Mg2NiCu3 (R-3m) | DFT (PBEsol) | (ρλ)_ab 11.13 10⁻¹⁶ Ω m² | product of resistivity and electron mean free path along the c direction 14.64 10⁻¹⁶ Ω m² | polycrystalline Poisson's ratio ν (Hill average) 0.298 | speed of sound (longitudinal, polycrystalline) 5.508 km/s | S-wave velocity of the polycrystalline material 2.955 km/s | Debye temperature ΘD from the average sound velocity 411.7 K
hexagonal MoAs (P6̄m2), [0001] axis strained uniaxially by -2% | optB86b-vdW | (ρλ)_ab 13.67 10⁻¹⁶ Ω m² | product of resistivity and electron mean free path along the c direction 10.18 10⁻¹⁶ Ω m² | energy difference ΔE with respect to the unstrained lattice 5.944 meV per atom | uniaxial tensile stress (negative in compression) -6.007 GPa
rhombohedral La₂NiSi (R3m) | DFT (PBEsol) | (ρλ)_ab 22.07 10⁻¹⁶ Ω m² | polycrystalline Poisson's ratio ν (Hill average) 0.226 | speed of sound (longitudinal, polycrystalline) 3.837 km/s | S-wave velocity of the polycrystalline material 2.283 km/s | Debye temperature ΘD from the average sound velocity 271.0 K
tetragonal LaMoN₂ (P4/mmm) | r2SCAN meta-GGA | (ρλ)_ab 9.399 10⁻¹⁶ Ω m² | product of resistivity and electron mean free path along the c direction 28.24 10⁻¹⁶ Ω m²
tetragonal Au₂CuAl (P4/mmm) | r2SCAN meta-GGA | (ρλ)_ab 8.694 10⁻¹⁶ Ω m² | product of resistivity and electron mean free path along the c direction 9.243 10⁻¹⁶ Ω m²
tetragonal PdAuIn₂ (P4/mmm), at the lattice parameters of PdNiIn₂ | r2SCAN meta-GGA | (ρλ)_ab 10.31 10⁻¹⁶ Ω m² | product of resistivity and electron mean free path along the c direction 10.85 10⁻¹⁶ Ω m²
tetragonal Ag₂LaPtGa (I4mm) | DFT (PBEsol) | (ρλ)_ab 17.86 10⁻¹⁶ Ω m² | product of resistivity and electron mean free path along the c direction 20.73 10⁻¹⁶ Ω m² | polycrystalline Poisson's ratio ν (Hill average) 0.344 | speed of sound (longitudinal, polycrystalline) 3.804 km/s | S-wave velocity of the polycrystalline material 1.856 km/s | Debye temperature ΘD from the average sound velocity 228.5 K
cubic Au (Fm3̄m), uniaxial [001] strain of +3%, laterally clamped | DFT (PBEsol) | (ρλ)_ab 8.554 10⁻¹⁶ Ω m² | product of resistivity and electron mean free path along the c direction 8.465 10⁻¹⁶ Ω m² | energy difference ΔE with respect to the unstrained lattice 7.512 meV per atom | uniaxial tensile stress (negative in compression) 5.070 GPa
InGaAsSb (P4mm) | r2SCAN meta-GGA | (ρλ)_ab 11.99 10⁻¹⁶ Ω m² | product of resistivity and electron mean free path along the c direction 63.17 10⁻¹⁶ Ω m²
tetragonal TaAu (P4/mmm) | r2SCAN meta-GGA | (ρλ)_ab 6.400 10⁻¹⁶ Ω m² | product of resistivity and electron mean free path along the c direction 14.73 10⁻¹⁶ Ω m²
tetragonal SrLa₂Cu (P4mm), at the lattice parameters of SrLa₂Ag | r2SCAN meta-GGA | (ρλ)_ab 16.52 10⁻¹⁶ Ω m² | product of resistivity and electron mean free path along the c direction 32.70 10⁻¹⁶ Ω m²
tetragonal PtAuAgZn (P4mm) | r2SCAN meta-GGA | (ρλ)_ab 10.12 10⁻¹⁶ Ω m² | product of resistivity and electron mean free path along the c direction 11.38 10⁻¹⁶ Ω m²